At the r²SCAN level, Rh5Zn intermetallic (Cmmm, orthorhombic) shows a width of the hyperbolic region of 0.00 eV and an avg. Im ε_inter for λ from 800 to 2500 nm of 100.

At the r²SCAN level, YAu6Zn6 intermetallic (P6/mmm, hexagonal) shows a width of the hyperbolic region of 0.00 eV and an avg. Im ε_inter for λ from 800 to 2500 nm of 66.

At the r²SCAN level, LaTcSiN (P4/nmm, tetragonal) shows a width of the hyperbolic region of 0.17 eV and an avg. Im ε_inter for λ from 800 to 2500 nm of 13.

According to r²SCAN, strontium iridium copper germanide (SrIrCuGe2) (I-4m2, tetragonal) has a width of the hyperbolic region of 0.00 eV and an avg. Im ε_inter for λ from 800 to 2500 nm of 25.

According to r²SCAN, La2Cu3AuAl4 intermetallic (P-4m2, tetragonal) has a width of the hyperbolic region of 0.00 eV and an avg. Im ε_inter for λ from 800 to 2500 nm of 33.

According to r²SCAN, Mg2AgZn (Pmmm) has a width of the hyperbolic region of 0.00 eV and an avg. Im ε_inter for λ from 800 to 2500 nm of 44.

According to r²SCAN, Ba2Pt4AgSn3 intermetallic (P-4m2, tetragonal) has a width of the hyperbolic region of 0.00 eV and an avg. Im ε_inter for λ from 800 to 2500 nm of 30.

According to r²SCAN, Ca2Pd5Au2In intermetallic (P4/mbm, tetragonal) has a width of the hyperbolic region of 0.00 eV and an avg. Im ε_inter for λ from 800 to 2500 nm of 33.